When the gas-phase dissociative ionization e⁻ + AcOH → CH2C(O)OH⁺ (rearranged) + H + 2 e⁻ (parent molecule: acetic acid) is calculated with B2GP-PLYP-D3(BJ)//ωB97X-D3(BJ) (remark: this method's mean absolute error is over its lab check's limit), the thermochemical reaction threshold ΔE(0 K) is 12.27 eV. When electron-impact cracking of BOF gas to BF⁺ + O + 2e⁻ is calculated with CCSD(T)//ωB97X-D3(BJ) (remark: not checked against measurements), the thermochemical reaction threshold ΔE(0 K) is 18.40 eV. We ran CCSD(T)//ωB97X-D3(BJ) on the gas-phase ion-pair formation e⁻ + allyl → CH2CHCH⁺ (rearranged) + H⁻ + e⁻ (parent molecule: allyl radical) (remark: not checked against measurements) and found that its thermochemical reaction threshold ΔE(0 K) is 11.34 eV. We ran ωB97M-V//ωB97X-D3(BJ) on the gas-phase dissociative ionization e⁻ + ZnCl(OiPr) → ZnCl + OiPr⁺ (rearranged) + 2 e⁻ (remark: not checked against measurements; unsure, as CCSD(T) disagrees) and found that its thermochemical reaction threshold ΔE(0 K) is 9.14 eV. We ran ωB97M-V//ωB97X-D3(BJ) on the gas-phase dissociative electron attachment e⁻ + Zr(OtBu)3 → Zr(OtBu)2 + OtBu⁻ (remark: not checked against measurements; spin-contaminated) and found that its thermochemical reaction threshold ΔE(0 K) is 3.46 eV. When the gas-phase ion-pair formation e⁻ + Ru(dmae)2 → Ru(dmae)⁺ + dmae⁻ + e⁻ (dmae: 2-dimethylaminoethoxo) is calculated with B2GP-PLYP-D3(BJ)//ωB97X-D3(BJ) (remark: not checked against measurements; a ground state's spin is unsure), the thermochemical reaction threshold ΔE(0 K) is 9.17 eV. When the gas-phase dissociative ionization e⁻ + CuCp(thf) → Cu(thf) + Cp⁺ + 2 e⁻ (thf: tetrahydrofuran) is calculated with r2SCAN-D4//ωB97X-D3(BJ) (remark: not checked against measurements), the thermochemical reaction threshold ΔE(0 K) is 11.28 eV. When the electron-impact fragmentation of InBr3(CO) gas into the cation InBr2(CO)⁺ and the atomic anion Br⁻ is calculated with CCSD(T)//ωB97X-D3(BJ) (remark: not checked against measurements), the thermochemical reaction threshold ΔE(0 K) is 7.47 eV. When the gas-phase dissociative electron attachment e⁻ + ZrCl3(OMe) → ZrCl3⁻ + OCH3 is calculated with CCSD(T)//ωB97X-D3(BJ) (remark: not checked against measurements; a ground state's spin is unsure), the thermochemical reaction threshold ΔE(0 K) is 3.67 eV. We ran ωB97M-V//ωB97X-D3(BJ) on the CF2Br + Cl⁺ + 2e⁻ channel in the electron ionization of gas-phase CF2ClBr and found that its thermochemical reaction threshold ΔE(0 K) is 16.47 eV. When electron-impact cracking of SnOF gas to SnO⁺ + F + 2e⁻ is calculated with B2GP-PLYP-D3(BJ)//ωB97X-D3(BJ) (remark: not checked against measurements), the thermochemical reaction threshold ΔE(0 K) is 12.53 eV. When the gas-phase dissociative electron attachment e⁻ + SiH3(OiPr) → SiH3⁻ + OiPr is calculated with PBE0-D3(BJ)//ωB97X-D3(BJ) (remark: not checked against measurements), the thermochemical reaction threshold ΔE(0 K) is 3.16 eV. We ran ωB97M-V//ωB97X-D3(BJ) on the gas-phase dissociative electron attachment e⁻ + GaBr3(py) → GaBr2(py)⁻ (as loosely held pieces) + Br (py: pyridine) (remark: not checked against measurements) and found that its thermochemical reaction threshold ΔE(0 K) is 1.22 eV. When the gas-phase dissociative ionization e⁻ + Pd(acac) → Pd + acac⁺ (rearranged) + 2 e⁻ (acac: acetylacetonato) is calculated with B2GP-PLYP-D3(BJ)//ωB97X-D3(BJ) (remark: not checked against measurements), the thermochemical reaction threshold ΔE(0 K) is 10.95 eV. We ran PBE0-D3(BJ)//ωB97X-D3(BJ) on the gas-phase dissociative electron attachment e⁻ + IrO2Cl2 → IrO2Cl + Cl⁻ (remark: not checked against measurements) and found that its thermochemical reaction threshold ΔE(0 K) is -2.01 eV. We ran PBE0-D3(BJ)//ωB97X-D3(BJ) on the gas-phase dissociative electron attachment e⁻ + RuCp(SiH3)(CO)2 → Ru(SiH3)(CO)2⁻ + Cp (remark: not checked against measurements) and found that its thermochemical reaction threshold ΔE(0 K) is 2.52 eV.